K₂LiScCl₆ (No. 87), cesium atom occupying a potassium lattice site, 1 in every 10 substituted | PET-OMat-S+D3(BJ) (machine-learned potential) | substitution energy: -0.10 eV
La3ZnIn2 (P-3m1), (10-10) surface, 9.4 Å film | DFT (LDA) | work function: 3.37 eV